Calculated properties

1. BaIn2As2 (P63/mmc): HSE06 density ρ 5.67 g/cm^3
2. hexagonal HgO: rev-vdW-DF2 density ρ 10.58 g/cm^3, energy relative to competing phases -361 meV atom⁻¹ [experiment: density 11.14 g/cm³ (trigonal)]